DFT results

Compound  Symmetry  System  Method  Result
Sr9Y2O12  P-3m1  -  the Bethe-Salpeter equation (on r2SCAN's bands)  E$_b$^BSE (lowest singlet exciton) 0.503 eV
Ca$_2$Al$_2$GeO$_7$  No. 113  gap: G0W0  the Bethe-Salpeter equation (on r2SCAN's bands)  E$_b$^BSE (lowest singlet exciton) 0.735 eV; splitting between the lowest singlet and the lowest bright exciton 0.000 meV; energy of the first non-dark singlet exciton relative to the lowest singlet 0.000 meV; total oscillator strength f$_{tot}$ of the first bright exciton 2.38 per nm³; oscillator strength of the first bright exciton along its strongest polarization direction 3.6 per nm³; exciton singlet–triplet splitting 147.6 meV
B$_2$O$_3$NH$_3$  No. 4  -  the Bethe-Salpeter equation (on r2SCAN's bands)  E$_b$^BSE (lowest singlet exciton) 1.906 eV; exciton singlet–triplet splitting 458.2 meV; oscillator strength of the first bright exciton along its strongest polarization direction 21.0 per nm³; total oscillator strength f$_{tot}$ of the first bright exciton 6.99 per nm³; energy of the first non-dark singlet exciton relative to the lowest singlet 0.000 meV; splitting between the lowest singlet and the lowest bright exciton 0.000 meV
Bi$_2$GeO$_5$  No. 36  -  the Bethe-Salpeter equation (on r2SCAN's bands)  E$_b$^BSE (lowest singlet exciton) 0.259 eV; splitting between the lowest singlet and the lowest bright exciton 0.000 meV; energy of the first non-dark singlet exciton relative to the lowest singlet 0.000 meV; total oscillator strength f$_{tot}$ of the first bright exciton 0.34 per nm³; oscillator strength of the first bright exciton along its strongest polarization direction 1.0 per nm³; exciton singlet–triplet splitting 41.3 meV
RhTa13O34  P1  -  the Bethe-Salpeter equation (on r2SCAN's bands)  E$_b$^BSE (lowest singlet exciton) 1.387 eV; exciton singlet–triplet splitting 430.9 meV; energy of the first non-dark singlet exciton relative to the lowest singlet 921 meV
Dy2ScAlO6  P21/c  gap: G0W0  the Bethe-Salpeter equation (on r2SCAN's bands)  E$_b$^BSE (lowest singlet exciton) 0.845 eV; splitting between the lowest singlet and the lowest bright exciton 0.000 meV; energy of the first non-dark singlet exciton relative to the lowest singlet 0.000 meV; total oscillator strength f$_{tot}$ of the first bright exciton 0.36 per nm³; oscillator strength of the first bright exciton along its strongest polarization direction 1.1 per nm³; exciton singlet–triplet splitting 115.2 meV
BaCaV$_2$O$_7$  No. 62  -  the Bethe-Salpeter equation (on r2SCAN's bands)  E$_b$^BSE (lowest singlet exciton) 1.948 eV; exciton singlet–triplet splitting 327.7 meV; energy of the first non-dark singlet exciton relative to the lowest singlet 0.000 meV
AlSbSiO$_5$  No. 15  -  the Bethe-Salpeter equation (on r2SCAN's bands)  E$_b$^BSE (lowest singlet exciton) 0.506 eV; energy of the first non-dark singlet exciton relative to the lowest singlet 225 meV; exciton singlet–triplet splitting 454.0 meV